{"formula": "LaSi3Ta", "sg": "No. 194", "case": "(11-20) surface plane, d_slab = 6.2 Å", "xc": "r2SCAN", "mean NN distance [angstrom]": 2.528, "z_max − z_min of the slab's atomic positions [angstrom]": 5.778, "shortest interatomic contact [angstrom]": 2.346}
{"formula": "CuInS3Sr", "sg": "No. 11", "case": "(001) surface plane, d_slab = 8.1 Å", "xc": "r2SCAN", "mean NN distance [angstrom]": 2.526, "z_max − z_min of the slab's atomic positions [angstrom]": 6.112, "shortest interatomic contact [angstrom]": 2.317}